First-principles data

## amorphous SiO2 between Mo(110) electrodes with 1.8 more O per nm², added F atom (bonded to 2 Mo at 2.14 Å with an angle of 81°; 1.7 Å into the amorphous SiO2 from the electrode's outer plane) at interstitial F (1.7 Å into the amorphous SiO2 from the electrode's outer plane) in a stack
LAK ΔSCF on r²SCAN geometries results
remark: atoms' shifts narrowly missed their lab check; one small model of the interface; the stack has a lower, rebuilt form; the oxide's binding energies are probably too high
core-level F 1s binding energy (from the Fermi level, calibrated to one measured line): 683.96 eV

## α-cristobalite SiO2(101) with single silanols (one OH per surface Si) at 4.9 per nm², reaction O-Cr(acac)2* + H2O → O-Cr(OH)(acac)* + Hacac (co-reactant's ligand exchange; following O-H* + Cr(acac)3 → O-Cr(acac)2* + Hacac; the grafted Cr is bonded to one O and one OH of the surface), 1.63 nm² cell
r²SCAN+rVV10 results
length of the new Cr-O bond in the product: 1.87 Å
length of the new H-O bond in the product: 0.98 Å

## the reaction CH3CHI* → CH2CHI* + H* on Pt(111)
harmonic transition-state theory on optB88-vdW//rev-vdW-DF2 results
remark: the same calculation in rev-vdW-DF2 missed its lab check on barriers
log10 of the forward rate constant in s⁻¹ (200 °C): 3.0
log10 of the forward rate constant in s⁻¹ (300 °C): 4.7
log10 of the forward rate constant in s⁻¹ (400 °C): 5.9
log10 of the backward rate constant in s⁻¹ (300 °C, per site at unit coverages): 4.9

## ferroelectric orthorhombic (Pca2_1) Hf0.5Zr0.5O2(111) sandwiched between short-circuited Rh(111) electrodes, 6 cation planes thick, ordered alloy, fcc Rh strained to fit the film, abrupt single-domain model, polarization counted from cubic fluorite, with 1 O added for each outermost cation at its top interface, polarized toward the top interface
PBEsol with a finer k-mesh on r²SCAN+rVV10 geometries results
remark: the same calculation in HSE06 missed its lab check
electron barrier (interface that the polarization points away from): 1.90 eV
electron barrier (interface that the polarization points toward): 2.58 eV
hole barrier (interface that the polarization points away from): 2.13 eV
hole barrier (interface that the polarization points toward): 1.46 eV

## bare (110)-oriented RuAl surface, ordered monolayer of the carboxylic acid C12H22O2 (R-COOH → RCOO* + ½ H2, R = undec-10-enyl), 3.99 molecules per nm², 1 per cell
optB88-vdW on rev-vdW-DF2 geometries results
remark: not checked against measurements; r2SCAN+rVV10's magnetism here may be an artefact; noisy by about 0.05 eV
work function of the uncoated surface: 4.91 eV

## wurtzite gallium mononitride, nearest-neighbor B_Ga–Be_Ga pair, net spin 1 μB at charge 0 and 0 μB at charge -1
DD-r²SCAN results
remark: the pair isn't bound at some charges; such values missed their lab check
effective phonon energy (charge 0, along the 0/-1 configuration coordinate): 41 meV
relaxation energy (charge -1, from the geometry of charge 0): 1.04 eV
Huang Rhys factor (charge -1, from the geometry of charge 0): 24
effective phonon energy (charge -1, along the 0/-1 configuration coordinate): 39 meV
emission width at 0 K (electron capture at charge 0): 0.44 eV

## clean Cu(100), band of the rock of CH3 bonded to Si (the higher in wavenumber of 2 such; 3 modes per cell) at the reacting site after the step SiMe3(NMe2) → SiMe3* + NMe2*, 1.0 nm² cell
PBEsol results
remark: not checked against measurements; the product may have lower forms
infrared intensity (per cell, field normal to the surface): 48 km/mol

## Si2N2O (space group Cmc21), O on N's site, net spin 0 μB at charge -1 and 1 μB at charge -2, in a metastable form at charge -2
DD-r²SCAN results
remark: one charge is never the lowest (negative U); such values missed their lab check
vertical photoionization energy (electron release from charge -2): 2.31 eV
vertical emission energy if radiative (hole capture at charge -2): 5.74 eV

## hexagonal niobium(III) nitride (space group P-6m2, No. 187), Re impurity, rich limits set by the pure elements or spontaneous vacancies, ignoring other compounds
PBEsol on r²SCAN geometries results
remark: the same calculation in r2SCAN missed its lab check
equilibrium activation energy of diffusion by Nb vacancies, from its most stable site (Nb-rich): 6.73 eV
equilibrium activation energy of diffusion by Nb vacancies, from its most stable site (N-rich): 4.07 eV

## 4H-carborundum, carbon-site fluorine paired with silicon-site vanadium, 4H polytype, charge +3, spin 1/2, on the quasi-cubic site of C and the quasi-cubic site of Si, about C1 symmetry, nucleus: C with 3 Si at 1.86 to 1.92 Å and 1 V at 1.89 Å, 1.89 Å from the atom with the most spin
HSE06 results
principal ¹³C hyperfine value (smallest in size): -15.5 MHz
principal ¹³C hyperfine value (middle in size): -16.2 MHz
principal ¹³C hyperfine value (largest in size): -20.8 MHz
core-polarization part of the isotropic ¹³C hyperfine coupling: 5.70 MHz

## Pt(CH3)2(cod)(g) + BCl3(g) → Pt(CH3)(cod)Cl(g) + BCl2CH3(g), cod: 1,5-cyclooctadiene
transition-state theory with Eckart tunneling on ωB97M-V//ωB97X-D3(BJ) results
remark: not checked against measurements; a far lower saddle may exist
log10 of the rate constant in cm³ molecule⁻¹ s⁻¹ (100 °C, high-pressure limit): -18.3
log10 of the rate constant in cm³ molecule⁻¹ s⁻¹ (200 °C, high-pressure limit): -17.8
log10 of the rate constant in cm³ molecule⁻¹ s⁻¹ (300 °C, high-pressure limit): -17.5
log10 of the rate constant in cm³ molecule⁻¹ s⁻¹ (400 °C, high-pressure limit): -17.2

## the reaction Ru(C2H5)Cp(CO)2* → Ru(C2H5)(CO)2* + (Cp)* on Ru(0001) precovered with 10.1 O per nm², 1.59 nm² cell
rev-vdW-DF2 results
remark: a lower path may have been missed; DFT didn't follow the whole path
Ru-C distance in the transition state (breaking bond): 2.20 Å
magnitude of the transition state's imaginary frequency (rigid slab): 45 cm-1
net Bader charge on the adsorbate in the transition state: 0.39 e
zero-point correction to the forward barrier: -0.06 eV

## gaseous GeHF3, name: trifluorogermane
G0W0@ωB97X-D3(BJ)//ωB97X-D3(BJ) results
remark: not checked against measurements
binding energy of occupied level 6 (counted from the highest, with levels of like energy grouped): 20.7 eV
binding energy of occupied level 7 (counted from the highest, with levels of like energy grouped): 37.4 eV

## the reaction Ir(cod)(Cp)* → Ir(cod)* + (Cp)* on Ir(111) precovered with 5.6 NH per nm², 1.61 nm² cell, cod: 1,5-cyclooctadiene
RPBE//rev-vdW-DF2 results
remark: the layer has a lower arrangement that the search missed; the search may have missed a lower arrangement of the layer; the saddle is mainly another motion than the bond's breaking; it binds differently on the clean surface; the clean surface's value is doubtful
energy of the transition state less that on the clean surface, both relative to the gas: 1.09 eV

## NH2OH + Ge(OH)3(SiH3) → Ge(OH)3(ONH2) + SiH4 (in water), undissociated molecules at 1 mol/L in pure water, no explicit solvent
ωB97M-V/SMD//B3LYP-D4 results
remark: checked against only a few measurements
Gibbs energy of reaction at 25 °C: -17.9 kJ/mol
electronic energy of reaction: -11.9 kJ/mol

## SiH2I2* dissociation to SiHI2* + H* on the (111) face of Si-terminated NiSi2 carrying 1.7 PF3 per nm², 1.15 nm² cell
harmonic transition-state theory on r²SCAN+rVV10//rev-vdW-DF2 results
remark: the same calculation in rev-vdW-DF2 missed its lab check on clean surfaces' barriers; any barrier to entering the layer is left out
log10 of the reaction probability per collision from the gas (300 °C, if the layer doesn't block it): -3.9